Li/Ti co-substituted wurtzite AlN with cation-site fractions of 8.33% Li and 16.7% Ti, relaxed lattice parameters and positions (zero stress), one Al₃₆Ti₈Li₄N₄₈ SQS, no configurational averaging; r²SCAN+rVV10; average Bader charge of Li: 0.88 e